With r2SCAN meta-GGA, we obtain for CaZnTi2O6 (C2/c, monoclinic) a specific isochoric heat capacity cv at T = 298 K of 0.634 kJ/(kg K).

With r2SCAN meta-GGA, we obtain for ZnSiF6 (zinc fluosilicate) (R-3, rhombohedral) a specific isochoric heat capacity cv at T = 298 K of 0.725 kJ/(kg K).

Calculations on monoclinic dilithium sulfate with r2SCAN meta-GGA yield a specific isochoric heat capacity cv at T = 298 K of 1.01 kJ/(kg K).

With r²SCAN+rVV10, we obtain for BaSr3S4 (P4/mmm) a specific isochoric heat capacity cv at T = 298 K of 0.359 kJ/(kg K).

With r²SCAN+rVV10, we obtain for GaSe2 (P1, triclinic) a specific isochoric heat capacity cv at T = 298 K of 0.311 kJ/(kg K).

With r2SCAN meta-GGA, we obtain for AgCu2PS4 (Pmn21) a specific isochoric heat capacity cv at T = 298 K of 0.450 kJ/(kg K).

With r2SCAN meta-GGA, we obtain for half-Heusler TiNiGe (F-43m) a specific isochoric heat capacity cv at T = 298 K of 0.377 kJ/(kg K).

Calculations on BaAu2GeSe3S (P1, triclinic) with r²SCAN+rVV10 yield a specific isochoric heat capacity cv at T = 298 K of 0.217 kJ/(kg K).